Relaxed structures from a DFT study of interstitial Ag in Al7BN8 (Cm)

They can include metastable forms and reference structures, such as a clean host or a free molecule. Learned potentials proposed many of the starting structures, and made any amorphous part.

A periodic cell (AgAl42B6N48, charge +3), relaxed in r2SCAN with forces of up to 0.25 eV/Å left:
97
Lattice="9.7657 0 0.0055 4.8829 -9.1373 0.0027 -0.0177 0 -10.5579" pbc="T T T"
N 12.84 -6.147 -10.532
N 3.135 -0.012 -10.537
Al 5.008 -0.027 -10.531
Al 9.746 -0.045 -10.547
Al 7.102 -4.66 -10.28
Al 2.55 -4.538 -9.862
N 5.379 -4.612 -9.743
Al 2.483 -1.49 -9.671
N 5.46 -7.686 -9.628
Al 7.348 -7.675 -9.646
N 10.355 -7.625 -9.595
Al 12.221 -7.625 -9.606
N 10.377 -4.648 -9.615
N 5.504 -1.595 -9.639
Al 7.37 -1.599 -9.628
N 10.36 -1.55 -9.616
Ag 8.51 -4.251 -8.378
N 2.951 -4.353 -8.056
Al 4.759 -4.692 -7.98
Al 4.955 -7.688 -7.851
Al 4.952 -1.541 -7.896
N 7.875 -7.661 -7.79
Al 9.772 -7.692 -7.842
Al 10.916 -4.73 -7.796
Al 9.926 -1.554 -7.823
N 3.047 -1.291 -7.816
N 12.8 -7.581 -7.719
N 7.992 -1.668 -7.671
N 5.517 -3.238 -7.082
B 7.349 -9.103 -6.979
N 5.397 -6.135 -7.037
N 6.887 -3.933 -7.028
N 10.461 -3.12 -6.969
Al 2.575 -2.867 -6.982
N 5.549 -0.07 -6.993
N 0.848 -0.029 -6.991
N 10.712 -6.309 -6.903
Al 7.212 -6.041 -6.931
Al 7.378 -0.057 -6.91
B 12.17 -6.628 -6.696
B 7.673 -2.759 -6.624
N 7.891 -9.13 -5.419
N 12.76 -6.194 -5.362
Al 4.888 -6.131 -5.273
N 8.022 -6.063 -5.289
N 3.131 -3.055 -5.26
Al 4.894 -0.032 -5.268
N 12.914 -9.135 -5.205
Al 9.876 -6.13 -5.212
Al 4.983 -3.096 -5.224
Al 9.906 -3.05 -5.197
N 8.025 -2.911 -5.197
Al 0.149 -0.012 -5.236
N 5.522 -7.603 -4.358
Al 7.395 -7.589 -4.393
Al 2.515 -4.572 -4.367
N 5.513 -4.623 -4.372
Al 7.392 -4.582 -4.373
N 10.417 -4.593 -4.35
Al 2.539 -1.532 -4.358
N 5.526 -1.54 -4.364
N 10.384 -7.678 -4.331
Al 12.257 -7.701 -4.264
N 10.449 -1.53 -4.332
Al 7.4 -1.422 -4.252
Al 4.98 -7.663 -2.584
Al 9.841 -7.637 -2.562
N 7.928 -7.515 -2.563
Al 4.979 -4.591 -2.591
Al 9.852 -4.612 -2.579
Al 4.97 -1.554 -2.578
Al 9.882 -1.514 -2.57
N 12.827 -7.777 -2.469
N 7.932 -4.703 -2.532
N 3.065 -4.479 -2.537
N 3.064 -1.657 -2.542
N 7.961 -1.359 -2.467
B 7.358 -6.199 -1.797
N 10.602 -3.068 -1.761
B 2.48 -3.026 -1.776
Al 7.421 -3.007 -1.779
N 5.72 -6.127 -1.749
N 10.431 -6.117 -1.71
Al 12.264 -6.13 -1.718
N 5.585 -3.075 -1.728
N 0.682 -0.018 -1.696
Al 2.518 -0.017 -1.708
N 5.723 -0.027 -1.722
B 7.353 -0.017 -1.674
N 7.885 -6.214 -0.232
N 2.976 -3 -0.234
N 7.868 -0.038 -0.057
Al 4.934 -6.21 -0.029
Al 9.774 -6.16 -0.002
N 8.031 -3.089 -0.005
Al 9.938 -3.07 -0.013
Al 4.853 -3.032 -0.049

A periodic cell (AgAl42B6N48, charge -1), relaxed in r2SCAN with forces of up to 0.27 eV/Å left:
97
Lattice="9.7657 0 0.0055 4.8829 -9.1373 0.0027 -0.0177 0 -10.5579" pbc="T T T"
N 3.12 -0.026 -10.554
Al 4.877 -3.07 -10.501
N 7.99 -3.082 -10.507
Al 4.995 -0.018 -10.496
Al 7.38 -4.733 -9.871
Al 2.462 -4.636 -9.756
N 10.406 -4.604 -9.765
N 5.477 -7.663 -9.657
Al 7.362 -7.665 -9.66
N 5.485 -4.641 -9.716
Al 2.472 -1.509 -9.66
N 10.353 -1.514 -9.66
N 10.327 -7.579 -9.638
Al 12.209 -7.586 -9.645
N 5.508 -1.56 -9.592
Al 7.382 -1.562 -9.579
N 8.223 -5.295 -8.307
Al 9.956 -4.699 -7.961
Al 4.642 -4.609 -7.973
Al 4.911 -7.629 -7.88
Al 9.723 -7.616 -7.874
N 2.801 -4.887 -7.893
N 7.837 -7.927 -7.807
N 12.77 -7.485 -7.819
Al 4.845 -1.61 -7.816
Al 9.932 -1.538 -7.848
N 2.919 -1.392 -7.8
N 8.054 -1.435 -7.715
Ag 6.969 -3.88 -7.557
B 12.135 -6.162 -7.076
Al 2.608 -3.135 -7.059
N 5.679 -9.134 -7.003
N 10.342 -9.084 -7.024
Al 12.176 -9.016 -6.955
Al 7.348 -6.323 -7.048
N 10.571 -6.179 -6.992
N 5.484 -6.085 -7.049
N 10.424 -3.127 -7.04
B 2.414 -0.052 -7.041
N 6.013 -2.363 -6.572
B 7.437 -2.218 -6.482
N 7.856 -9.134 -5.397
N 12.748 -6.077 -5.377
Al 4.979 -9.117 -5.269
Al 9.745 -9.115 -5.284
Al 4.868 -6.051 -5.311
N 7.983 -6.062 -5.316
Al 9.872 -6.086 -5.275
N 3.093 -3.032 -5.25
Al 9.878 -3.018 -5.274
N 12.856 -9.092 -5.222
Al 4.959 -2.965 -5.196
N 8.021 -2.858 -5.192
N 5.482 -7.562 -4.393
Al 7.362 -7.581 -4.408
N 10.364 -7.616 -4.355
Al 12.238 -7.594 -4.353
Al 2.491 -4.541 -4.377
N 5.513 -4.54 -4.391
Al 7.398 -4.536 -4.402
N 10.381 -4.549 -4.367
Al 2.507 -1.52 -4.365
N 10.41 -1.497 -4.351
N 5.442 -1.422 -4.229
Al 7.325 -1.377 -4.222
Al 4.936 -7.633 -2.622
Al 9.829 -7.619 -2.589
N 7.909 -7.524 -2.595
N 7.916 -4.676 -2.561
Al 9.829 -4.58 -2.6
Al 4.966 -4.548 -2.598
Al 9.844 -1.504 -2.587
N 12.793 -7.749 -2.519
N 3.043 -4.443 -2.536
N 3.015 -1.66 -2.503
Al 4.916 -1.523 -2.493
N 7.924 -1.36 -2.44
B 7.334 -6.167 -1.806
N 5.692 -6.112 -1.808
N 10.42 -6.098 -1.754
N 10.578 -3.042 -1.758
N 5.532 -9.126 -1.725
N 10.582 -9.126 -1.686
Al 12.256 -6.1 -1.736
N 5.54 -3.05 -1.687
B 2.458 -3.037 -1.73
Al 7.378 -3.038 -1.694
Al 2.488 -0.002 -1.717
B 7.33 -0.007 -1.669
N 7.855 -6.208 -0.327
N 2.995 -3.052 -0.143
N 7.857 -0.009 -0.086
Al 4.997 -6.158 -0.05
Al 9.74 -6.111 -0.039
N 12.899 -6.139 -0.026
Al 9.891 -3.057 -0.001
Al 9.753 -0.013 -0.004

A periodic cell (AgAl42B6N48, atomic moments summing to 0.6 μB), relaxed in r2SCAN with forces of up to 0.49 eV/Å left:
97
Lattice="9.7657 0 0.0055 4.8829 -9.1373 0.0027 -0.0177 0 -10.5579" pbc="T T T"
N 3.132 -0.011 -10.554
Al 9.782 -6.1 -10.55
Al 9.878 -3.031 -10.542
Al 4.991 -0.027 -10.534
Al 12.252 -7.725 -9.805
Al 2.484 -4.462 -9.849
N 5.562 -7.646 -9.719
Al 7.415 -7.639 -9.682
N 5.584 -4.559 -9.74
Al 7.425 -4.566 -9.701
N 10.377 -7.604 -9.619
N 10.379 -4.589 -9.624
N 5.479 -1.565 -9.624
Al 7.367 -1.586 -9.643
Al 2.494 -1.486 -9.633
N 10.372 -1.498 -9.631
N 3.313 -3.993 -8.257
N 13.007 -8.094 -8.154
Al 5.1 -4.45 -7.965
Al 5.058 -7.726 -7.945
Ag 12.764 -6.043 -7.937
Al 4.911 -1.522 -7.852
Al 9.816 -1.538 -7.859
N 7.904 -7.7 -7.819
Al 9.812 -7.646 -7.828
N 7.884 -4.496 -7.827
Al 9.785 -4.542 -7.841
N 7.912 -1.772 -7.789
N 3.011 -1.29 -7.766
N 5.447 -6.089 -7.043
Al 7.325 -6.101 -6.991
Al 2.479 -2.98 -7
N 5.75 -3.011 -6.993
B 7.337 -3.034 -6.998
N 10.402 -3.046 -6.994
Al 7.369 -0.138 -7.017
N 0.851 -0.035 -7.001
B 2.451 -0.025 -7.001
N 5.532 -0.011 -6.987
N 10.405 -6.092 -6.828
B 11.72 -5.654 -6.229
N 7.852 -9.118 -5.388
N 7.856 -3.07 -5.39
Al 4.831 -6.091 -5.285
Al 9.74 -3.054 -5.278
N 3.123 -3.021 -5.265
Al 4.991 -3.04 -5.269
Al 0.09 -0.01 -5.281
Al 4.856 -0.01 -5.274
N 7.98 -0.016 -5.28
N 7.876 -6.099 -5.229
Al 9.691 -6.116 -5.092
N 12.65 -6.114 -5.145
N 5.429 -7.598 -4.376
Al 7.303 -7.608 -4.353
N 5.443 -4.592 -4.373
Al 7.313 -4.587 -4.355
N 10.362 -1.551 -4.375
Al 2.474 -1.527 -4.395
N 5.488 -1.502 -4.367
Al 7.361 -1.519 -4.388
N 10.319 -7.663 -4.315
Al 12.194 -7.732 -4.299
N 10.319 -4.545 -4.319
Al 2.445 -4.449 -4.305
Al 4.931 -7.643 -2.589
Al 4.937 -4.556 -2.586
N 3.023 -1.626 -2.575
Al 4.938 -1.539 -2.596
Al 9.82 -1.52 -2.601
N 7.908 -1.429 -2.567
N 12.784 -7.784 -2.508
Al 9.807 -7.627 -2.539
N 7.896 -7.49 -2.525
N 7.897 -4.709 -2.527
Al 9.808 -4.574 -2.542
N 3.025 -4.42 -2.519
N 5.698 -6.102 -1.777
B 2.463 -2.983 -1.754
B 7.338 -6.105 -1.746
N 10.429 -6.099 -1.717
Al 12.268 -6.1 -1.744
Al 7.372 -3.054 -1.716
N 5.536 -3.043 -1.737
N 10.569 -3.034 -1.746
B 7.345 -0.061 -1.743
N 0.654 -0.016 -1.745
Al 2.49 -0.008 -1.713
N 5.687 -0.022 -1.735
N 2.981 -2.961 -0.271
N 7.918 -6.107 -0.159
N 7.869 -0.092 -0.237
Al 5.051 -6.101 -0.016
N 12.915 -6.1 -0.011
Al 4.883 -3.053 -0.014
N 8.038 -3.05 -0.002
Al 0.011 -0.013 -0.023

A periodic cell (AgAl42B6N48, charge +2, atomic moments summing to 0.8 μB), relaxed in r2SCAN with forces of up to 0.34 eV/Å left:
97
Lattice="9.7657 0 0.0055 4.8829 -9.1373 0.0027 -0.0177 0 -10.5579" pbc="T T T"
Al 4.993 -0.026 -10.552
N 12.891 -6.091 -10.486
Al 9.877 -3.02 -10.549
Al 12.237 -7.758 -9.821
Al 2.473 -4.426 -9.826
N 5.559 -7.646 -9.729
Al 7.407 -7.631 -9.713
Al 7.409 -4.556 -9.713
N 5.56 -4.539 -9.729
Al 7.373 -1.592 -9.652
Al 2.49 -1.456 -9.655
N 10.375 -7.598 -9.62
N 10.377 -4.585 -9.62
N 5.489 -1.554 -9.63
N 10.372 -1.492 -9.627
N 13.017 -8.109 -8.153
N 3.254 -4.076 -8.156
Al 5.098 -7.778 -7.964
Al 5.102 -4.406 -7.965
Al 9.769 -7.681 -7.867
Ag 12.828 -6.091 -7.948
Al 9.769 -4.503 -7.868
Al 4.94 -1.497 -7.862
Al 9.822 -1.549 -7.858
N 7.874 -7.703 -7.822
N 7.877 -4.488 -7.824
N 7.923 -1.768 -7.794
N 3.041 -1.28 -7.798
N 5.388 -6.094 -7.076
N 10.422 -9.123 -6.982
Al 7.311 -6.093 -7.015
N 10.421 -3.061 -6.983
N 5.744 -2.992 -6.99
B 7.34 -3.034 -6.983
Al 2.486 -2.891 -7.003
Al 7.37 -0.157 -7
N 0.86 -0.051 -6.993
B 2.456 -0.012 -6.987
N 10.454 -6.09 -6.845
B 11.712 -6.093 -6.235
N 7.853 -9.119 -5.401
N 7.853 -3.067 -5.402
Al 4.863 -6.093 -5.28
N 7.864 -6.092 -5.257
N 3.095 -3.045 -5.273
Al 4.974 -3.033 -5.27
Al 9.738 -3.043 -5.268
Al 0.091 -0.012 -5.273
Al 4.855 -0.001 -5.271
N 7.977 -0.002 -5.269
N 12.64 -6.092 -5.195
Al 9.667 -6.091 -5.053
N 5.43 -7.594 -4.381
Al 7.305 -7.608 -4.359
N 5.429 -4.591 -4.383
Al 7.304 -4.577 -4.358
Al 2.472 -1.527 -4.387
N 5.479 -1.497 -4.375
Al 7.356 -1.521 -4.383
N 10.362 -1.548 -4.372
N 10.328 -7.642 -4.321
N 10.328 -4.54 -4.321
Al 2.431 -4.429 -4.253
Al 12.196 -7.755 -4.247
Al 4.943 -7.631 -2.583
Al 4.944 -4.552 -2.584
N 3.024 -1.635 -2.571
Al 4.939 -1.534 -2.601
Al 9.822 -1.512 -2.598
N 7.907 -1.413 -2.568
N 12.796 -7.755 -2.482
Al 9.806 -7.617 -2.533
N 7.898 -7.483 -2.54
N 7.896 -4.703 -2.54
Al 9.804 -4.564 -2.534
N 3.032 -4.431 -2.489
N 5.7 -6.091 -1.776
B 7.337 -6.094 -1.751
N 5.545 -3.037 -1.751
N 0.662 -0.009 -1.754
N 10.431 -6.09 -1.708
Al 12.265 -6.092 -1.704
B 2.459 -2.974 -1.744
Al 7.378 -3.045 -1.723
N 10.583 -3.029 -1.742
B 7.341 -0.075 -1.742
Al 2.494 -0.003 -1.726
N 5.699 -0.015 -1.745
N 7.906 -6.093 -0.165
N 2.995 -2.947 -0.24
N 7.876 -0.101 -0.237
N 8.041 -9.133 -0.008
Al 5.064 -6.093 -0.015
Al 9.785 -6.092 0.005
N 8.042 -3.053 -0.007
Al 4.9 -3.031 -0.037
Al 0.016 -0.016 -0.04

A periodic cell (AgAl42B6N48, charge +5), relaxed in r2SCAN with forces of up to 0.19 eV/Å left:
97
Lattice="9.7657 0 0.0055 4.8829 -9.1373 0.0027 -0.0177 0 -10.5579" pbc="T T T"
Al 4.83 -3.055 -10.551
Al 4.89 -6.24 -10.525
N 12.828 -6.148 -10.537
N 3.138 -0.057 -10.518
Al 9.737 -0.061 -10.541
Al 5.01 -0.042 -10.517
Al 2.488 -4.56 -9.865
N 5.461 -4.643 -9.78
Al 2.46 -1.532 -9.674
N 5.456 -7.714 -9.601
Al 7.339 -7.732 -9.615
N 10.348 -7.635 -9.599
Al 12.21 -7.62 -9.612
N 10.3 -4.665 -9.608
N 5.503 -1.613 -9.584
Al 7.381 -1.602 -9.647
N 10.356 -1.564 -9.63
Ag 8.107 -4.447 -8.622
Al 4.725 -4.778 -8.069
N 2.913 -4.394 -8.058
Al 4.843 -1.403 -7.904
N 7.922 -7.77 -7.79
Al 4.945 -7.684 -7.834
Al 9.817 -7.673 -7.84
Al 10.782 -4.699 -7.814
Al 9.976 -1.547 -7.84
N 3.001 -1.321 -7.797
N 12.799 -7.522 -7.72
N 8.053 -1.559 -7.723
N 6.76 -3.509 -7.237
N 5.504 -3.274 -7.146
N 5.478 -6.109 -7.034
N 10.455 -3.103 -6.97
Al 2.555 -2.915 -6.973
N 5.558 -0.054 -6.963
N 0.851 -0.013 -6.972
B 2.452 -0.013 -6.954
Al 12.268 -9.123 -6.913
Al 7.274 -6.317 -6.881
N 10.683 -6.279 -6.895
B 12.159 -6.561 -6.713
B 7.725 -2.557 -6.698
N 12.761 -6.172 -5.374
N 3.001 0 -5.394
Al 4.888 -6.112 -5.274
N 3.139 -3.065 -5.257
N 7.994 -2.9 -5.318
N 12.918 -9.105 -5.217
N 8.005 -6.057 -5.246
Al 9.878 -6.114 -5.193
Al 9.902 -3.052 -5.218
Al 0.147 0 -5.225
Al 4.891 -0.018 -5.24
Al 4.946 -3.047 -5.121
Al 2.5 -4.579 -4.359
N 5.537 -4.599 -4.386
Al 2.523 -1.548 -4.352
N 10.37 -7.667 -4.314
Al 12.251 -7.674 -4.268
N 5.516 -7.58 -4.34
Al 7.382 -7.607 -4.347
N 10.409 -4.576 -4.348
Al 7.422 -4.538 -4.323
N 5.545 -1.524 -4.335
N 10.43 -1.535 -4.333
Al 7.417 -1.392 -4.276
Al 4.94 -7.685 -2.581
Al 4.993 -4.598 -2.602
Al 9.848 -4.543 -2.571
N 7.992 -4.367 -2.572
Al 9.902 -1.508 -2.564
N 12.813 -7.728 -2.465
N 7.921 -7.619 -2.519
Al 9.862 -7.639 -2.541
N 3.096 -4.488 -2.541
N 3.096 -1.705 -2.541
Al 4.995 -1.569 -2.539
N 7.987 -1.216 -2.503
B 2.49 -3.038 -1.758
Al 7.483 -2.791 -1.811
B 12.248 -9.096 -1.681
N 5.79 -6.16 -1.688
N 10.4 -6.091 -1.721
Al 12.239 -6.099 -1.719
N 5.644 -3.119 -1.667
N 10.641 -3.047 -1.736
Al 2.522 -0.134 -1.679
N 0.694 -0.01 -1.685
N 5.726 -0.029 -1.703
B 7.273 -6.657 -1.603
Al 6.952 -4.688 -0.46
N 7.866 -6.31 -0.254
N 2.985 -3.026 -0.216
N 7.861 -0.028 -0.065
Al 9.759 -6.175 -0.013
N 8 -3.112 -0.023
Al 9.897 -3.088 -0.006

A periodic cell (AgAl42B6N48, charge +4, atomic moments summing to 0.7 μB), relaxed in r2SCAN with forces of up to 0.22 eV/Å left:
97
Lattice="9.7657 0 0.0055 4.8829 -9.1373 0.0027 -0.0177 0 -10.5579" pbc="T T T"
Al 4.885 -6.231 -10.516
N 12.821 -6.147 -10.533
Al 4.828 -3.043 -10.547
Al 9.738 -0.061 -10.536
N 3.135 -0.05 -10.518
Al 5.01 -0.041 -10.518
Al 2.497 -4.557 -9.847
N 5.447 -4.634 -9.777
Al 2.47 -1.525 -9.659
N 5.454 -7.711 -9.6
Al 7.337 -7.725 -9.613
N 10.347 -7.632 -9.598
Al 12.21 -7.625 -9.611
N 10.299 -4.668 -9.615
N 5.503 -1.598 -9.604
Al 7.376 -1.608 -9.631
N 10.36 -1.564 -9.623
Ag 8.151 -4.478 -8.62
Al 4.752 -4.716 -8.028
N 2.918 -4.4 -8.049
Al 4.89 -1.489 -7.886
Al 4.944 -7.682 -7.829
N 7.91 -7.748 -7.786
Al 9.804 -7.693 -7.838
Al 10.79 -4.692 -7.814
Al 9.954 -1.545 -7.832
N 3.016 -1.318 -7.796
N 12.796 -7.53 -7.726
N 8.042 -1.567 -7.723
N 6.784 -3.596 -7.235
N 5.452 -3.224 -7.094
N 5.46 -6.112 -7.035
N 10.457 -3.099 -6.967
Al 2.561 -2.913 -6.972
N 5.555 -0.067 -6.973
N 0.854 -0.016 -6.976
B 2.46 -0.006 -6.963
N 10.68 -6.283 -6.903
Al 7.267 -6.247 -6.901
Al 7.385 -0.001 -6.918
B 12.159 -6.561 -6.718
B 7.71 -2.61 -6.705
N 7.892 -9.136 -5.395
N 12.764 -6.169 -5.373
Al 4.895 -6.11 -5.273
N 8.007 -6.05 -5.251
N 3.136 -3.059 -5.251
N 8.003 -2.894 -5.297
N 12.918 -9.103 -5.218
Al 9.876 -6.114 -5.198
Al 4.972 -3.078 -5.193
Al 9.895 -3.042 -5.214
Al 0.148 -0.003 -5.229
Al 4.898 -0.027 -5.248
Al 7.383 -7.602 -4.366
Al 2.512 -4.569 -4.361
N 5.535 -4.609 -4.371
N 10.418 -4.576 -4.353
Al 2.533 -1.545 -4.352
N 10.372 -7.667 -4.317
Al 12.253 -7.673 -4.274
N 5.516 -7.586 -4.34
Al 7.418 -4.526 -4.334
N 5.538 -1.54 -4.342
N 10.44 -1.529 -4.329
Al 7.411 -1.4 -4.288
Al 4.94 -7.684 -2.583
Al 4.994 -4.593 -2.603
Al 9.846 -4.544 -2.582
N 7.994 -4.372 -2.577
Al 4.988 -1.571 -2.553
Al 9.9 -1.507 -2.568
N 12.811 -7.728 -2.467
N 7.917 -7.612 -2.529
Al 9.856 -7.641 -2.546
N 3.091 -4.486 -2.531
N 3.09 -1.701 -2.534
N 7.983 -1.223 -2.506
B 2.488 -3.036 -1.751
Al 7.478 -2.8 -1.809
B 12.245 -9.103 -1.681
N 5.779 -6.161 -1.686
N 10.402 -6.09 -1.727
Al 12.242 -6.101 -1.719
N 5.636 -3.114 -1.666
N 10.638 -3.048 -1.737
Al 2.522 -0.126 -1.679
N 0.691 -0.011 -1.683
N 5.724 -0.027 -1.71
B 7.265 -6.642 -1.607
Al 6.944 -4.671 -0.437
N 7.864 -6.3 -0.252
N 2.981 -3.024 -0.208
N 7.865 -0.031 -0.066
Al 9.758 -6.179 -0.019
N 8.003 -3.106 -0.027
Al 9.896 -3.082 -0.004

A periodic cell (AgAl42B6N48, charge +2, atomic moments summing to 0.8 μB), relaxed in r2SCAN with forces of up to 0.33 eV/Å left:
97
Lattice="9.7657 0 0.0055 4.8829 -9.1373 0.0027 -0.0177 0 -10.5579" pbc="T T T"
Al 4.86 -9.12 -10.548
Al 4.86 -3.071 -10.549
Al 9.839 -3.008 -10.517
N 3.089 -0.023 -10.511
Al 4.959 -0.044 -10.502
Al 4.774 -6.103 -10.444
Al 10.029 -6.076 -10.364
N 12.632 -6.091 -10.429
N 5.49 -4.599 -9.657
Al 7.347 -7.699 -9.586
N 10.365 -7.672 -9.574
Al 12.217 -7.658 -9.576
N 5.46 -7.607 -9.632
Al 7.39 -4.567 -9.644
Al 2.45 -4.526 -9.579
N 10.36 -4.5 -9.574
N 5.474 -1.584 -9.632
Al 7.349 -1.569 -9.641
Al 2.463 -1.508 -9.624
N 10.35 -1.473 -9.629
Al 4.932 -1.519 -7.862
Al 9.822 -1.519 -7.852
N 7.9 -7.754 -7.763
Al 4.939 -7.598 -7.829
Al 9.814 -7.646 -7.812
N 12.796 -7.492 -7.772
N 3.041 -4.68 -7.781
Al 4.96 -4.58 -7.847
N 7.903 -4.462 -7.806
Al 9.808 -4.529 -7.814
N 7.906 -1.648 -7.824
N 3.021 -1.389 -7.791
N 5.698 -9.128 -7.01
N 5.535 -6.089 -6.973
Al 7.367 -6.101 -6.967
N 10.574 -6.083 -7.028
B 12.217 -6.083 -7.006
Al 2.491 -3.027 -6.976
N 5.693 -3.04 -7.027
B 7.319 -3.002 -7.025
N 10.419 -3.02 -6.986
B 2.433 -0.002 -6.992
N 5.534 -0.025 -6.989
Al 7.374 -0.016 -6.985
N 7.844 -2.976 -5.486
N 12.754 -6.075 -5.408
N 2.958 -0.002 -5.375
Al 5.032 -9.127 -5.256
N 12.924 -9.126 -5.269
Al 4.883 -6.086 -5.261
Al 9.865 -6.079 -5.279
N 3.134 -3.026 -5.254
Al 5.001 -3.015 -5.278
Al 9.74 -3.013 -5.291
Al 4.85 -0.021 -5.296
N 7.988 -6.073 -5.219
N 10.383 -7.64 -4.45
Al 12.237 -7.632 -4.476
Al 7.363 -4.487 -4.498
Al 2.444 -4.524 -4.447
N 10.373 -4.536 -4.42
Al 2.468 -1.557 -4.358
Al 7.371 -1.455 -4.378
N 5.503 -7.581 -4.299
Al 7.409 -7.593 -4.335
N 5.466 -4.567 -4.333
N 5.487 -1.487 -4.34
N 10.355 -1.543 -4.336
N 8.106 -4.166 -2.816
Al 10.2 -7.733 -2.658
N 12.546 -7.76 -2.562
Al 4.733 -7.694 -2.618
Al 9.942 -4.46 -2.634
N 2.803 -4.376 -2.555
Al 4.673 -4.426 -2.65
Al 4.911 -1.54 -2.577
Al 9.818 -1.477 -2.568
N 8.169 -7.642 -2.461
N 3.006 -1.66 -2.51
N 7.912 -1.29 -2.518
Ag 6.836 -5.62 -1.999
N 5.523 -9.08 -1.723
N 4.823 -6.08 -1.74
N 10.063 -6.121 -1.685
Al 12.579 -6.071 -1.694
N 5.505 -3.071 -1.732
B 2.383 -2.993 -1.708
N 10.568 -2.974 -1.688
Al 7.357 -2.88 -1.721
N 5.7 -0.089 -1.675
Al 2.483 -0.05 -1.672
B 7.294 -0.049 -1.694
B 8.633 -6.623 -1.443
N 8.09 -6.225 -0.056
N 2.981 -3.049 -0.114
N 7.866 -0.007 -0.117
N 7.985 -3.067 -0.002

A periodic cell (AgAl42B6N48, atomic moments summing to 0.6 μB), relaxed in r2SCAN with forces of up to 0.16 eV/Å left:
97
Lattice="9.7657 0 0.0055 4.8829 -9.1373 0.0027 -0.0177 0 -10.5579" pbc="T T T"
Al 9.785 -6.113 -10.55
Al 5.036 -6.101 -10.518
N 12.901 -6.078 -10.516
Al 4.867 -3.076 -10.546
N 8.001 -3.057 -10.517
Al 9.884 -3.058 -10.52
Al 5.007 -0.059 -10.526
N 3.128 -0.013 -10.532
Al 0.084 -0.024 -10.399
N 8.041 -0.016 -9.989
N 5.57 -7.606 -9.599
Al 7.426 -7.64 -9.626
N 10.382 -7.623 -9.638
Al 2.498 -4.57 -9.631
N 5.511 -4.555 -9.625
Al 7.389 -4.568 -9.624
N 10.386 -4.612 -9.637
N 5.493 -1.587 -9.62
N 10.437 -1.565 -9.59
Al 2.525 -1.516 -9.621
Al 12.258 -7.524 -9.45
Al 7.373 -1.625 -9.508
Al 4.959 -4.598 -7.853
Al 9.844 -4.579 -7.854
N 7.936 -7.765 -7.781
Al 4.977 -7.602 -7.838
Al 9.836 -7.646 -7.843
N 3.049 -4.668 -7.816
N 7.932 -4.482 -7.796
Al 9.841 -1.572 -7.832
Al 4.966 -1.538 -7.837
N 3.058 -1.404 -7.783
N 12.823 -7.42 -7.691
N 7.924 -1.745 -7.701
N 5.555 -6.094 -6.976
Al 7.391 -6.114 -6.969
N 10.583 -6.104 -7.023
B 12.243 -6.084 -6.968
Al 2.503 -3.055 -6.983
N 5.705 -3.078 -7.005
B 7.353 -3.092 -6.969
N 10.431 -3.078 -6.971
N 0.827 -0.024 -7.024
B 2.471 -0.026 -7.002
N 5.572 -0.018 -6.998
Al 7.414 -0.006 -6.998
N 12.727 -6.055 -5.462
N 7.857 -3.118 -5.4
N 3.001 -0.04 -5.413
Al 4.857 -6.128 -5.268
N 8.043 -6.104 -5.252
Al 9.91 -6.1 -5.265
N 3.12 -3.059 -5.254
Al 4.988 -3.107 -5.271
Al 9.754 -3.083 -5.266
Al 0.139 -0.015 -5.271
Al 4.889 -0.034 -5.287
N 8.031 -0.005 -5.259
Al 7.351 -1.55 -4.488
N 10.377 -7.659 -4.366
N 5.593 -7.624 -4.422
Al 7.436 -7.616 -4.404
Al 12.27 -7.606 -4.402
Al 2.493 -4.555 -4.362
Al 2.453 -1.57 -4.393
N 5.461 -1.556 -4.375
N 10.346 -1.566 -4.357
N 5.474 -4.635 -4.336
Al 7.361 -4.646 -4.348
N 10.38 -4.566 -4.34
N 13.119 -6.979 -2.896
Al 5.12 -7.51 -2.655
Al 9.811 -7.633 -2.605
Al 4.905 -4.627 -2.57
Al 9.826 -4.599 -2.576
Al 4.782 -1.707 -2.636
N 7.836 -1.638 -2.633
Al 9.805 -1.527 -2.58
N 7.91 -7.521 -2.521
N 7.933 -4.754 -2.504
N 2.996 -4.265 -2.507
N 2.932 -1.631 -2.535
B 6.877 -0.502 -2.451
N 5.544 -0.184 -1.825
N 5.472 -9.122 -1.692
N 5.794 -6.069 -1.692
B 7.376 -6.083 -1.693
N 10.445 -6.129 -1.724
Al 12.27 -5.855 -1.716
Al 7.339 -3.174 -1.672
N 5.506 -3.111 -1.714
B 2.418 -3 -1.742
N 10.539 -3.047 -1.725
Al 2.469 -0.002 -1.69
Ag 12.748 -8.296 -1.31
N 7.924 -6.099 -0.109
N 2.993 -3.036 -0.119
